Task: estimate the r2SCAN+rVV10 result for a (1 1 0)-oriented cubic SnCoIrSc surface [F$\bar{4}$3m] (4.4 Å thick layer).
Answer: electron work function 3.7 eV

Task: estimate the DFT-HSE06 result for the (001) surface of SrPt4Ga2 [P42/mnm] (6.0 Å film).
Answer: electron work function 4.2 eV

Q: What does r2SCAN+D3(BJ) give for a nanosheet of monoclinic Nb$_2$PdS$_6$ [C2/m] (layer number N = 1)?
A: The electron work function is 5.7 eV.

Task: estimate the DFT-r2SCAN result for a (0 1 0)-oriented orthorhombic MoTi$_3$Si$_4$ surface [Cmc2$_1$] (9.9 Å thick layer).
Answer: electron work function 4.2 eV

Task: estimate the DFT-PBEsol result for a (11$\bar{2}$0)-oriented rhombohedral Pd$_2$BaGe surface [R$\bar{3}$m] (6.5 Å thick layer).
Answer: electron work function 3.2 eV

Q: What does DFT-HSE06 give for a (1 0 0)-oriented monoclinic MoWTa$_3$ surface [C2/m] (13.1 Å thick layer)?
A: The electron work function is 3.9 eV.

Task: estimate the DFT-PBEsol result for a (10$\bar{1}$0)-oriented hexagonal In$_3$NiRh$_2$Mg$_3$ surface [P$\bar{6}$2m] (13.1 Å thick layer).
Answer: electron work function 4.1 eV

Task: estimate the DFT-PBEsol result for a (1 1 0)-oriented triclinic Cs$_3$Te$_2$Se$_2$ surface [P$\bar{1}$] (4.4 Å thick layer).
Answer: electron work function 3.9 eV